Compound	Symmetry	Functional	Incompressibility [GPa]
B2AsP	I-42d	r2SCAN+rVV10	158
Ti3O	P312	r2SCAN	166
SrBi2Nb2O9	Cmc21	r2SCAN	72
LuZr	P6̄m2	r2SCAN	70
YZr₄N₄	C2/m	r2SCAN	199